Computed values

## CaMgAgY (space group F-43m), +3.6% uniaxial strain along [110], other dimensions held
r2SCAN results
remark: without LO-TO splitting
maximum zone-center phonon frequency (no LO-TO splitting): 226 cm⁻¹